Task: estimate the rev-vdW-DF2//r2SCAN+rVV10 result for the etch step (*O)3Si(OH) + HCl(g) → (*O)3SiCl + H2O(g) (HCl replacing OH) on α-cristobalite SiO2(101) with 4.9 single silanols per nm² (1.63 nm² cell) (remark: not checked against measurements).
Answer: E_ads before reaction (negative = bound) -0.40 eV, overall reaction energy, separated reactants to separated products 0.29 eV, minimum ΔE_rxn over the sites sampled (separated reactants → separated products) 0.19 eV, E(adsorbed products) − E(separated reactants) -0.04 eV and product desorption energy 0.33 eV

Task: estimate the r2SCAN+rVV10 result for the reaction SiH3CH3(g) → SiH2CH3* + H* (dissociative adsorption) at two neighbouring atoms of a step's edge (bare Si and bare Si) on otherwise H-passivated Si(001)-2×1 surface with non-rebonded SB steps (surface cell area 4.73 nm²) (remark: not checked against measurements).
Answer: E_ads before reaction (negative = bound) -0.27 eV and E(product) − E(separated reactants) -2.37 eV